Computed values

Compound	Space group	System	Method	Remark	Result
reaction MoI4* + H* → MoI3* + HI* on Mo/Si-terminated tetragonal MoSi2(110)	-	-	rev-vdW-DF2	this method puts whole depositions too far uphill	reaction energy E_rxn, non-interacting separate adsorbates 1.50 eV
Y diffusion along the Σ5 (210)[001] symmetric tilt grain boundary in fcc Rh	-	-	PBEsol	the same calculation in r2SCAN missed its lab check; may depend on the cell's width	migration energy of the substitutional yttrium–rhodium vacancy complex along [1-20] 3.98 eV; activation energy for migration of the Y interstitial or interstitialcy along [001] 2.51 eV
Ir	Fm-3m	free-standing (100) nanofilm (thickness 5.01 nm), 26-atomic-layer-thick film	RPBE on rescaled r2SCAN geometries	not checked against measurements	formation energy per atom relative to the parent bulk crystal at 0 K 0.095 eV per atom; energy relative to bulk, normalised to the nominal surface area (T = 0 K) 2.62 J/m^2
reaction Si3H8* → SiH3SiH2SiH2* + H* on Si-terminated NiSi2(111) precovered with 5.2 CH2CHCH2 per nm²	-	A = 1.15 nm²	harmonic transition-state theory on RPBE//rev-vdW-DF2	the layer has a lower arrangement that the search missed; the surface itself rearranges; the search may have missed a lower arrangement of the layer; the barrier may be too low, as DFT didn't follow the whole path	base-10 logarithm of the reaction probability per incident gas molecule at 300 °C, if not blocked by the layer -34.1
gaseous GaOF	-	name: fluorooxogallium	binary-encounter-Bethe (BEB) theory on G0W0 levels//ωB97X-D3(BJ)	not checked against measurements	σ_ion (total, electron impact, 12 eV) 0.147 Å²; σ_ion (total, electron impact, 15 eV) 0.684 Å²; σ_ion (total, electron impact, 20 eV) 1.74 Å²; σ_ion (total, electron impact, 30 eV) 3.35 Å²; σ_ion (total, electron impact, 50 eV) 5.04 Å²; σ_ion (total, electron impact, 70 eV) 5.68 Å²
ordinary Si-Si bond with 2 additional hydrogen atoms close to the interface between SiO2 and Si0.75Ge0.25(001) coherently strained to Si	-	located in Si0.75Ge0.25, interface 1 at a distance of 1.6 Å	r2SCAN	one site in one model; shallow levels aren't counted; includes a wider rearrangement of the stack; its depth differs with its charge	sole stable charge state within the Si0.75Ge0.25 band gap 0.00 e
antipolar orthorhombic (Pbca) ZrO2 with Nd on 6.25% of the cation sites and compensating vacancies on 1.56% of the O sites	-	clamped to the polar phase's (111) plane at +2% biaxial strain, in its own lowest orientation, one quasi-random Zr30Nd2O63 cell	PBEsol	not checked against measurements	pseudocubic short-axis length 5.097 Å; intermediate-length cell edge in the pseudocubic setting 5.143 Å; longest pseudocubic lattice parameter 5.305 Å
ZnTe	-	aluminum-vacancy pair (AlZn–VZn), charge -1, Cs symmetry, local vibrational mode: the highest of 3, mainly a stretch of Te-Al	HSE06 at r2SCAN's lattice	-	harmonic mode frequency ω (64-site supercell, Brillouin zone sampled at one point) 334 1/cm
WO3	P21/c	phosphorus substituting for tungsten (PW), chemical potentials referenced to the elemental phases	HSE06	a hybrid suits this metal reservoir poorly; not checked against measurements	formation energy at the VBM for charge state +2 0.06 eV
HCN* → CN* + H*, Al/Cu-terminated θ-CuAl2(101)	-	-	harmonic transition-state theory on optB88-vdW//rev-vdW-DF2	the same calculation in rev-vdW-DF2 missed its lab check on barriers; a much lower path may exist	log10 kf(200 °C) in s⁻¹ 0.2; log10 kf(300 °C) in s⁻¹ 2.8; log10 kf(400 °C) in s⁻¹ 4.5; log10 kb (s⁻¹ per site, unit coverages) at 300 °C 4.8; reactive sticking coefficient at 300 °C (log10) -1.4
non-crystalline In–Ga–Zn oxide with [In]:[Ga]:[Zn] = 5:1:3	-	O atom (bonded to 2 In and 1 Zn; 2.89 Å from the defect) at an O vacancy with one H 2.5 Å away (charge -1; as H on metal; the missing O was bonded to 3 In and 1 Zn; the metals nearest to the vacant site are In at 1.6 Å, In at 1.8 Å, Zn at 2.7 Å, In at 2.7 Å and In at 3.3 Å)	r2SCAN	such values missed their lab check; a learned potential made the glass; metals trap two of the electrons, and in HSE06 such forms are almost never as stable as charge +1	nuclear quadrupole coupling constant C_Q of ¹⁷O 5.31 MHz; ηQ 0.81
AlN	-	beryllium-yttrium pair (BeAl–YAl), charge -1, atom: Be with 4 N at 1.74 to 2.03 Å, part of the defect	HSE06 ΔSCF on r2SCAN geometries	such values missed their lab check, which had only other elements	Be 1s core-level binding energy shift relative to substitutional Be on the Al site in charge state -1 -0.03 eV